Simulation summary

InGaZnO₄ quenched into the amorphous state at 270 K ps⁻¹, O atom (neighbours Ga at 1.78 Å (which has 4 O), Zn at 1.93 Å (4 O), In at 2.21 Å (5 O); 4.03 Å from the defect) at an O vacancy holding one H (charge 0; as H on metal; the missing O was bonded to 1 In, 1 Ga and 2 Zn; nearest metals Ga at 1.8 Å, Zn at 2.1 Å, In at 2.4 Å, Zn at 2.6 Å and Ga at 2.6 Å) | r2SCAN meta-GGA (remark: not checked against measurements; a learned potential made the glass; this form is never the stable one in HSE06) | ¹⁷O isotropic hyperfine coupling constant -25.3 MHz | ¹⁷O hyperfine coupling A_xx (smallest-magnitude principal value) -14.2 MHz | oxygen-17 principal hyperfine parameter A of intermediate magnitude -14.4 MHz | principal ¹⁷O hyperfine coupling constant of largest magnitude -47.3 MHz
amorphous Ga-Zn mixed oxide with a molar Ga-to-Zn ratio of 1:5, O atom (neighbours Ga at 1.98 Å (which has 5 O), Zn at 1.99 Å (4 O), Zn at 2.03 Å (5 O), Zn at 2.04 Å (5 O); 2.45 Å from the defect) at interstitial H (charge 0; as H on metal; nearest metals Zn at 1.7 Å, Zn at 1.8 Å, Zn at 3.0 Å, Zn at 3.1 Å and Zn at 3.3 Å) | HSE06 on r2SCAN geometries (remark: a learned potential made the glass; this form is never the stable one in HSE06) | ¹⁷O isotropic hyperfine coupling constant -27.1 MHz | ¹⁷O hyperfine coupling A_xx (smallest-magnitude principal value) -6.6 MHz | oxygen-17 principal hyperfine parameter A of intermediate magnitude -6.8 MHz | principal ¹⁷O hyperfine coupling constant of largest magnitude -68.0 MHz
amorphous Ga₂O₃, O atom (neighbours Ga at 1.93 Å (which has 6 O), Ga at 1.95 Å (5 O), Ga at 1.96 Å (5 O), Ga at 2.04 Å (4 O); 4.39 Å from the defect) at an O vacancy holding one H (charge 0; as H on metal; the missing O was bonded to 3 Ga; nearest metals Ga at 1.8 Å, Ga at 2.0 Å, Ga at 2.6 Å, Ga at 2.7 Å and Ga at 3.0 Å) | LAK on r2SCAN geometries (remark: not checked against measurements; a learned potential made the glass; it may ionize in a larger cell; this form is never the stable one in HSE06) | ¹⁷O isotropic hyperfine coupling constant -73.6 MHz | ¹⁷O hyperfine coupling A_xx (smallest-magnitude principal value) -66.6 MHz | oxygen-17 principal hyperfine parameter A of intermediate magnitude -66.6 MHz | principal ¹⁷O hyperfine coupling constant of largest magnitude -87.5 MHz
amorphous Ga-Zn mixed oxide with a molar Ga-to-Zn ratio of 1:1, O atom (neighbours Ga at 1.83 Å (which has 3 O), Ga at 1.87 Å (4 O), Zn at 2.04 Å (4 O); 1.96 Å from the defect) at an O vacancy holding one H (charge 0; as H on metal; the missing O was bonded to 2 Ga and 1 Zn; nearest metals Zn at 1.9 Å, Ga at 1.9 Å, Ga at 2.3 Å, Zn at 3.3 Å and Ga at 3.3 Å) | r2SCAN meta-GGA (remark: not checked against measurements; a learned potential made the glass; this form is never the stable one in HSE06) | ¹⁷O isotropic hyperfine coupling constant -45.7 MHz | ¹⁷O hyperfine coupling A_xx (smallest-magnitude principal value) -30.0 MHz | oxygen-17 principal hyperfine parameter A of intermediate magnitude -30.6 MHz | principal ¹⁷O hyperfine coupling constant of largest magnitude -76.5 MHz
amorphous In-Ga-Zn oxide (In:Ga:Zn = 1:1:2), O atom (neighbours Zn at 1.93 Å (which has 3 O), Zn at 1.97 Å (4 O), Zn at 1.98 Å (3 O), Zn at 2.07 Å (4 O); 6.03 Å from the defect) at an O vacancy holding one H (charge 0; as H on metal; the missing O was bonded to 1 In, 1 Ga and 2 Zn; nearest metals Zn at 1.9 Å, Ga at 2.0 Å, In at 2.1 Å, Zn at 2.3 Å and Zn at 3.4 Å) | r2SCAN meta-GGA (remark: not checked against measurements; a learned potential made the glass; it may ionize in a larger cell; this form is never the stable one in HSE06) | ¹⁷O isotropic hyperfine coupling constant -53.6 MHz | ¹⁷O hyperfine coupling A_xx (smallest-magnitude principal value) -45.8 MHz | oxygen-17 principal hyperfine parameter A of intermediate magnitude -46.0 MHz | principal ¹⁷O hyperfine coupling constant of largest magnitude -68.9 MHz
amorphous In-Ga-Zn-O (In:Ga:Zn = 3:2:1), O atom (neighbours Ga at 1.83 Å (which has 3 O), Ga at 2.10 Å (6 O), In at 2.17 Å (4 O), In at 2.36 Å (6 O); 3.2 Å from the defect) at an O vacancy (charge +1; the missing O was bonded to 1 In, 2 Ga and 1 Zn; nearest metals In at 2.0 Å, Ga at 2.0 Å, Zn at 2.5 Å, Ga at 2.5 Å and Ga at 3.5 Å) | HSE06 on r2SCAN geometries (remark: not checked against measurements; a learned potential made the glass; this form is never the stable one in HSE06) | ¹⁷O isotropic hyperfine coupling constant -29.9 MHz | ¹⁷O hyperfine coupling A_xx (smallest-magnitude principal value) -17.4 MHz | oxygen-17 principal hyperfine parameter A of intermediate magnitude -17.7 MHz | principal ¹⁷O hyperfine coupling constant of largest magnitude -54.6 MHz
amorphous In-Zn mixed oxide with a molar In-to-Zn ratio of 1:2, O atom (neighbours Zn at 2.00 Å (which has 4 O), Zn at 2.06 Å (5 O), In at 2.13 Å (5 O), In at 2.19 Å (6 O); H at 2.25 Å; 2.24 Å from the defect) at interstitial H (charge 0; as H on metal; nearest metals Zn at 1.8 Å, Zn at 1.8 Å, Zn at 1.9 Å, Zn at 2.8 Å and In at 3.2 Å) | HSE06 on r2SCAN geometries (remark: a learned potential made the glass; this form is never the stable one in HSE06) | ¹⁷O isotropic hyperfine coupling constant -37.0 MHz | ¹⁷O hyperfine coupling A_xx (smallest-magnitude principal value) -18.5 MHz | oxygen-17 principal hyperfine parameter A of intermediate magnitude -18.8 MHz | principal ¹⁷O hyperfine coupling constant of largest magnitude -73.7 MHz
amorphous In-Ga-Zn oxide (In:Ga:Zn = 2:1:2), O atom (neighbours Zn at 1.86 Å (which has 3 O), Ga at 1.94 Å (6 O), In at 2.14 Å (5 O); 3.13 Å from the defect) at an O vacancy (charge +1; the missing O was bonded to 1 In, 1 Ga and 1 Zn; nearest metals Ga at 1.7 Å, Zn at 2.0 Å, In at 2.1 Å, In at 3.3 Å and Zn at 3.4 Å) | HSE06 on r2SCAN geometries (remark: not checked against measurements; a learned potential made the glass; the structure isn't a minimum in HSE06; this form is never the stable one in HSE06) | ¹⁷O isotropic hyperfine coupling constant -28.6 MHz | ¹⁷O hyperfine coupling A_xx (smallest-magnitude principal value) -17.0 MHz | oxygen-17 principal hyperfine parameter A of intermediate magnitude -17.4 MHz | principal ¹⁷O hyperfine coupling constant of largest magnitude -51.4 MHz
amorphous In-Ga-Zn-O (In:Ga:Zn = 1:3:6), O atom (neighbours Ga at 1.84 Å (which has 3 O), Ga at 1.93 Å (5 O), In at 2.14 Å (5 O); 5.65 Å from the defect) at an O vacancy holding one H (charge 0; as H on metal; the missing O was bonded to 1 Ga and 3 Zn; nearest metals Ga at 1.8 Å, Zn at 2.0 Å, Zn at 2.0 Å, Zn at 2.6 Å and In at 3.3 Å) | r2SCAN meta-GGA (remark: not checked against measurements; a learned potential made the glass; this form is never the stable one in HSE06) | ¹⁷O isotropic hyperfine coupling constant -52.0 MHz | ¹⁷O hyperfine coupling A_xx (smallest-magnitude principal value) -36.1 MHz | oxygen-17 principal hyperfine parameter A of intermediate magnitude -36.8 MHz | principal ¹⁷O hyperfine coupling constant of largest magnitude -83.2 MHz
amorphous In-Zn mixed oxide with a molar In-to-Zn ratio of 1:5, O atom (neighbours Zn at 1.88 Å (which has 4 O), Zn at 1.91 Å (4 O), Zn at 1.91 Å (3 O); 3.13 Å from the defect) at an O vacancy (charge +1; the missing O was bonded to 4 Zn; nearest metals Zn at 1.8 Å, Zn at 2.1 Å, Zn at 2.3 Å, Zn at 2.6 Å and Zn at 3.6 Å) | r2SCAN meta-GGA (remark: not checked against measurements; a learned potential made the glass; it may ionize in a larger cell; this form is never the stable one in HSE06) | ¹⁷O isotropic hyperfine coupling constant -60.4 MHz | ¹⁷O hyperfine coupling A_xx (smallest-magnitude principal value) -50.5 MHz | oxygen-17 principal hyperfine parameter A of intermediate magnitude -50.8 MHz | principal ¹⁷O hyperfine coupling constant of largest magnitude -79.9 MHz
amorphous In-Ga-Zn-O (In:Ga:Zn = 5:1:6), O atom (neighbours Zn at 2.11 Å (which has 4 O), In at 2.14 Å (5 O), In at 2.15 Å (4 O), In at 2.17 Å (6 O); 2.61 Å from the defect) at an O vacancy (charge +1; the missing O was bonded to 1 In and 3 Zn; nearest metals Zn at 1.8 Å, In at 2.0 Å, Zn at 2.5 Å, Zn at 2.8 Å and Zn at 3.7 Å) | r2SCAN meta-GGA (remark: not checked against measurements; a learned potential made the glass; it may ionize in a larger cell; this form is never the stable one in HSE06) | ¹⁷O isotropic hyperfine coupling constant -70.0 MHz | ¹⁷O hyperfine coupling A_xx (smallest-magnitude principal value) -57.7 MHz | oxygen-17 principal hyperfine parameter A of intermediate magnitude -57.9 MHz | principal ¹⁷O hyperfine coupling constant of largest magnitude -94.5 MHz
amorphous In-Zn oxide (In:Zn = 1:1), O atom (neighbours Zn at 1.96 Å (which has 4 O), Zn at 2.09 Å (4 O), In at 2.20 Å (6 O), In at 2.40 Å (6 O); H at 2.23 Å; 2.23 Å from the defect) at interstitial H (charge 0; as H on metal; nearest metals Zn at 1.7 Å, Zn at 1.9 Å, Zn at 2.5 Å, Zn at 3.1 Å and Zn at 3.1 Å) | r2SCAN meta-GGA (remark: a learned potential made the glass; the structure isn't a minimum in HSE06; this form is never the stable one in HSE06) | ¹⁷O isotropic hyperfine coupling constant -52.3 MHz | ¹⁷O hyperfine coupling A_xx (smallest-magnitude principal value) -31.1 MHz | oxygen-17 principal hyperfine parameter A of intermediate magnitude -31.4 MHz | principal ¹⁷O hyperfine coupling constant of largest magnitude -94.5 MHz